[optB88-vdW//rev-vdW-DF2] reaction Ir(cod)(Cp)* → Ir(cod)* + (Cp)* on Ir(211), cod: 1,5-cyclooctadiene (remark: the same calculation in rev-vdW-DF2 missed its lab check; the path may rise further; only an estimate, as no saddle converged): activation energy from the adsorbed reactant = 0.57 eV, saddle-point energy with respect to the gaseous reactant = -1.68 eV